Simulation summary

Ag₆AsPS₆ (R3, no. 146), -1.2% strain applied along the [0001] axis by DFT (r2SCAN) → orientationally averaged effective hole mass (harmonic average) 0.567 m0
LaYSc2O6 (P4/mmm) by DFT (PBE) → orientationally averaged effective hole mass (harmonic average) 0.714 m0
LuNbO₄ (P4̄m2, no. 115) by revPBE → orientationally averaged effective hole mass (harmonic average) 1.548 m0
Cd2Zn3S3Se2 (R3m), -1.6% biaxial strain in the (0001) plane by DFT (LDA) → orientationally averaged effective hole mass (harmonic average) 0.296 m0, energy difference ΔE with respect to the unstrained lattice 4.832 meV/atom, mean in-plane stress σ∥ (positive = tensile) -2.066 GPa
Al₄GaN₅ (R3m, no. 160) by DFT (LDA) → orientationally averaged effective hole mass (harmonic average) 0.699 m0
Y₃AlO₆ (Cm, no. 8) by DFT (PBE) → orientationally averaged effective hole mass (harmonic average) 2.703 m0
MgZnCl₄ (C2/m, no. 12), -0.8% (100) biaxial strain by PBE+D3(BJ) (remark: doubtful) → orientationally averaged effective hole mass (harmonic average) 1.337 m0
Cs₂LiIrC₆N₆ (Fm3̄m, no. 225) by DFT (PBEsol) → orientationally averaged effective hole mass (harmonic average) 2.155 m0
Si2GeO6 (C222), +2% biaxial strain in the (010) plane by DFT (LDA) (remark: doubtful) → orientationally averaged effective hole mass (harmonic average) 2.864 m0
Sr2ZrHfO6 (P4mm) by r2SCAN+rVV10 (remark: doubtful) → orientationally averaged effective hole mass (harmonic average) 1.320 m0
Sr₂HfTiO₆ (Amm2, no. 38), -1.2% strain applied along the [100] axis by DFT (PBEsol) → orientationally averaged effective hole mass (harmonic average) 1.297 m0, energy difference ΔE with respect to the unstrained lattice 1.696 meV/atom, σ_uniaxial (tensile > 0) -3.344 GPa
CaB₂PtO₆ (R3̄, no. 148), +1% (101̄0) biaxial strain by DFT (PBE) (remark: doubtful) → orientationally averaged effective hole mass (harmonic average) 2.348 m0